Crystal & Space group & System & Method & Interband tunnelling share of the lattice thermal conductivity at 300 K (Boltzmann equation, r²SCAN+U, modified mass for one element) [%] & 4ph share of the total scattering rate of heat-carrying phonons at 300 K (r2SCAN+U phonon BTE, mass substitution on one element) [%] & Phonon MFP at 50% κ$_{L}$ accumulation at 300 K from the r2SCAN+U BTE with the atomic mass of one element modified [nm] & κ$_{L}$ along a at 300 K (r2SCAN+U BTE, one element's mass changed) [W/mK] & κ$_{lat}$,b(300 K) from r²SCAN+U BTE calculations with the mass of one atomic species changed [W/mK] & c-axis lattice thermal conductivity at 300 K from the Boltzmann transport equation in r2SCAN+U with the atomic mass of one element modified [W/mK] \\
\hline
PtTiO$_{4}$ & Cmmm & temperature: 300, mass of: Pt, mass: 47.9 & Boltzmann equation in r2SCAN+U, with Pt's mass set to 47.9 & 1.68 & 9.3 & 38.1 & 16.66 & 18.11 & 42.59 \\
KCuO$_{2}$ & Cmcm & temperature: 300, mass of: K, mass: 10.0 & Boltzmann equation in r2SCAN+U, with K's mass set to 10 & 3.25 & 16.2 & 16.2 & 2.46 & 4.19 & 18.56 \\